compound & space group & functional & result \\
\hline
monoclinic La₄Si₇ & C2/m & DFT (r2SCAN) & plasma energy 3.11 eV; r.m.s. Fermi speed 4.34 ×10⁵ m/s; figure of merit ρ_0λ 23.9 ×10⁻¹⁶ Ω m²; smallest intraband plasma frequency 2.07 eV; maximum plasma frequency 3.77 eV; electrical resistivity times electron mean free path (ρ·λ) for transport along the best axis 16.5 ×10⁻¹⁶ Ω m² \\
monoclinic YBr₂Cl & C2/m & r2SCAN+rVV10 & mean atomic volume 33.4 Å³/atom \\
orthorhombic Ba₄Te₃Se & Pmmm & r2SCAN+rVV10 & distance to the convex hull 17 meV atom⁻¹; crystal binding energy relative to isolated atoms 4.56 eV per atom; calculated density 5.07 g/cm3; formation energy E_f calculated with spin–orbit coupling (SOC) -2.162 eV per atom \\
NaPd2S3 & P-3m1 & DFT (r2SCAN) & m_e* in the ab plane 0.37 mₑ; c-axis electron effective mass 24 mₑ \\
orthorhombic Sc₂GeAs & Cmcm & DFT (r2SCAN) & ⟨ε_2^inter⟩ (800–2500 nm) 16 \\
tetragonal Sr₂Ag₄Zn₃Ga & P4̄m2 & DFT (r2SCAN) & ħω_p (intraband, unscreened) 4.92 eV; unscreened plasma energy (minimum over polarisation directions) 3.97 eV; position of the lowest plasmon resonance 8.86 eV; LSPR quality factor −ε′/ε″ (λ = 633 nm) 1.6; α_s (opaque sample) 21 %; fraction of daylight transmitted by a 10-nm-thick film 33 % \\
tetragonal SrPdPtAl₂ & P4/nmm & DFT (r2SCAN) & R at λ = 450 nm 63 %; R at λ = 550 nm 63 %; R at λ = 633 nm 68 %; R at λ = 650 nm 68 % \\
rhombohedral Cu₃(PO₄)₂ & R3 & DFT (r2SCAN) & m_e* in the ab plane 41 mₑ; c-axis electron effective mass 18 mₑ \\